Simulation summary

Within HSE, Y2SnAlC (space group P4/mmm) is found to have a formation energy of -0.58 eV per atom.